Task: estimate the rev-vdW-DF2 result for Rh(acac) adsorbed on Si-terminated MnP-type RhSi(011) (axes b < a < c) (acac: acetylacetonate) (remark: this method missed its lab check).
Answer: formation energy (against Rh(s), CH4(g), H2O(g) and H2(g)) 3.57 eV

Q: What does scalar-relativistic r2SCAN give for a single gas-phase pair of neutral Ar and La atoms (lowest electronic state found, unrestricted calculation) (remark: spin-contaminated, so the true ground state's may differ)?
A: The net number of unpaired spins (0.3 Å apart) is 1, the net number of unpaired spins (0.35 Å apart) is 1, the net number of unpaired spins (2.2 Å apart) is 1, the net number of unpaired spins (2.4 Å apart) is 1, the net number of unpaired spins (2.6 Å apart) is 1 and the net number of unpaired spins (2.8 Å apart) is 1.

Q: What does LAK on r2SCAN geometries give for a Ga atom (bonded to 4 O at 1.80 to 1.88 Å) (the higher in coupling of 2 such) in amorphous multicomponent oxide with In, Ga and Zn cations in a mole ratio of 10:1:1 (sample 4, generated by quenching, no defect introduced) (remark: such values missed their lab check; a learned potential made the glass)?
A: The quadrupole coupling C_Q of ⁷¹Ga is 19.0 MHz.

Task: estimate the r2SCAN+SOC result for CeCo4B4-type YRh4B4 (r²SCAN geometry).
Answer: mean Fermi velocity 3.79 ×10⁵ m/s